Simulation summary

| Crystal | System | Method | Remark | Result |
|---|---|---|---|---|
| bare MgO(100) | Cl atom (bonded to Ti, and to Mg of the surface; one of 4 alike) of intact adsorbed TiCl4, coverage 0.71 per nm² | r²SCAN ΔSCF on r²SCAN+rVV10 geometries | not checked against measurements; a bond of the surface opens | core-level Cl 2p3/2 binding-energy shift (relative to Cl bonded to Ti in gaseous TiCl4) -2.70 eV; initial-state part of the Cl 2p3/2 shift (relative to Cl bonded to Ti in gaseous TiCl4) -1.80 eV; final-state (screening) part of the Cl 2p3/2 shift (relative to Cl bonded to Ti in gaseous TiCl4) -0.90 eV |
| bare Rh(111) | Cl atom (bonded to 3 Rh of the surface; one of 2 alike) of reacted SOCl2 (split into OS (on Rh) and 2 × Cl (on Rh)), coverage 1.01 per nm² | r²SCAN ΔSCF on r²SCAN+rVV10 geometries | not checked against measurements; other products may be lower | core-level Cl 2p3/2 binding-energy shift (relative to Cl bonded to S in gaseous SOCl2, after adding the adsorbate-free surface's work function) -2.74 eV; initial-state part of the Cl 2p3/2 shift (relative to Cl bonded to S in gaseous SOCl2, after adding the adsorbate-free surface's work function) 0.38 eV; final-state (screening) part of the Cl 2p3/2 shift (relative to Cl bonded to S in gaseous SOCl2, after adding the adsorbate-free surface's work function) -3.12 eV |
| amorphous SiO2 with 4.1 OH groups/nm² | Cl atom (bonded to Hf; accepting an H bond from O; one of 4 alike) of intact adsorbed HfCl4, adsorbed at an areal density of 0.69/nm² | HSE06 ΔSCF on r²SCAN+rVV10 geometries | not checked against measurements; one small patch, and a learned potential made the glass; the surface is metastable, as it has a lower form | core-level Cl 2p3/2 binding-energy shift (relative to Cl bonded to Hf in gaseous HfCl4) -1.98 eV |
| pristine RuAl(110) | Cl atom (bonded to Sn, and to Ru of the surface; Cl-Sn 2.73 Å, Cl-surface Ru 2.48 Å) of intact adsorbed SnCl4, adsorbed at an areal density of 1.00/nm² | PBEsol ΔSCF on r²SCAN+rVV10 geometries | not checked against measurements; partly dissociated, with a bond stretched by over 18%; at best metastable, as a reacted form is lower | core-level Cl 2p3/2 binding-energy shift (relative to Cl bonded to Sn in gaseous SnCl4, after adding the adsorbate-free surface's work function) -3.45 eV |
| bare Cu(111) | Cl atom (in Cl2HSi; bonded to Si; one of 2 alike) of reacted SiHCl3 (split into Cl2HSi (on Cu) and Cl (on Cu)), coverage 1.14 per nm² | RPBE ΔSCF on r²SCAN+rVV10 geometries | not checked against measurements; other products may be lower | core-level Cl 2p3/2 binding-energy shift (relative to Cl bonded to Si in gaseous SiHCl3, after adding the adsorbate-free surface's work function) -2.92 eV |
| bare monoclinic ZrO2(-111) | Cl atom (in AlCl2; bonded to Al, and to Zr of the surface) of reacted AlCl3 (split into AlCl2 (on O and Zr) and Cl (on Zr)), coverage 0.75 per nm² | HSE06 ΔSCF on r²SCAN+rVV10 geometries | not checked against measurements; other products may be lower | core-level Cl 2p3/2 binding-energy shift (relative to Cl bonded to Al in gaseous AlCl3) -2.12 eV |
| amorphous InGaZnO4 with 6.9 OH per nm² | Cl atom (bonded to Zr; accepting an H bond from O; Cl-Zr 2.59 Å; one of 3 alike) of intact adsorbed ZrCl4, coverage 0.86 per nm² | r²SCAN ΔSCF on r²SCAN+rVV10 geometries | not checked against measurements; one small patch, and a learned potential made the glass; the surface is metastable, as it has a lower form; a bond of the surface opens | core-level Cl 2p3/2 binding-energy shift (relative to Cl bonded to Zr in gaseous ZrCl4) -3.33 eV; initial-state part of the Cl 2p3/2 shift (relative to Cl bonded to Zr in gaseous ZrCl4) -2.01 eV; final-state (screening) part of the Cl 2p3/2 shift (relative to Cl bonded to Zr in gaseous ZrCl4) -1.32 eV |
| pristine Co(0001) | Cl atom (bonded to Mo, and to 3 Co of the surface; one of 2 alike) of intact adsorbed MoCl5, adsorbed at an areal density of 1.19/nm² | r²SCAN ΔSCF on r²SCAN+rVV10 geometries | not checked against measurements; at best metastable, as a reacted form is lower | core-level Cl 2p3/2 binding-energy shift (relative to Cl bonded to H in gaseous HCl, after adding the adsorbate-free surface's work function) -3.33 eV; initial-state part of the Cl 2p3/2 shift (relative to Cl bonded to H in gaseous HCl, after adding the adsorbate-free surface's work function) 1.10 eV; final-state (screening) part of the Cl 2p3/2 shift (relative to Cl bonded to H in gaseous HCl, after adding the adsorbate-free surface's work function) -4.43 eV |
| hydroxyl-terminated α-Al2O3(0001) at a bridging OH coverage of 15.3 nm⁻² | Cl atom (in ClH2Si; bonded to Si; accepting an H bond from O) of the adsorbed product of the step O-H* + SiH2Cl2 → O-SiH2Cl* + HCl, adsorbed at an areal density of 0.73/nm² | r²SCAN ΔSCF on r²SCAN+rVV10 geometries | not checked against measurements; the product may have lower forms | core-level Cl 2p3/2 binding-energy shift (relative to Cl bonded to Si in gaseous SiH2Cl2) -2.17 eV; initial-state part of the Cl 2p3/2 shift (relative to Cl bonded to Si in gaseous SiH2Cl2) -1.15 eV; final-state (screening) part of the Cl 2p3/2 shift (relative to Cl bonded to Si in gaseous SiH2Cl2) -1.02 eV |
| a-Si3N4 surface at coverages of 4.3 nm⁻² for NH2 and 4.3 nm⁻² for NH | Cl atom (bonded to 3 F, and to N of the surface) of intact adsorbed ClF3, adsorbed at an areal density of 0.86/nm² | HSE06 ΔSCF on r²SCAN+rVV10 geometries | not checked against measurements; one small patch, and a learned potential made the glass; the surface is metastable, as it has a lower form; at best metastable, as a reacted form is lower; less sure, as electrons probably drifted into a level that the hole pulls down | core-level Cl 2p3/2 binding-energy shift (relative to Cl bonded to 3 F in gaseous ClF3) -5.43 eV |
| amorphous HfO2 with 6.7 OH per nm² | Cl atom (bonded to Al; accepting an H bond from O) of intact adsorbed AlMe2Cl, coverage 0.84 per nm² | PBEsol ΔSCF on r²SCAN+rVV10 geometries | not checked against measurements; one small patch, and a learned potential made the glass | core-level Cl 2p3/2 binding-energy shift (relative to Cl bonded to Al in gaseous AlMe2Cl) -2.20 eV |
| bare Ru(0001) | Cl atom (bonded to 3 Ru of the surface) of the adsorbed product of the step MoOCl4 → MoOCl3* + Cl*, coverage 0.99 per nm² | PBEsol ΔSCF on r²SCAN+rVV10 geometries | not checked against measurements; the product may have lower forms | core-level Cl 2p3/2 binding-energy shift (relative to Cl bonded to Mo in gaseous MoOCl4, after adding the adsorbate-free surface's work function) -1.69 eV |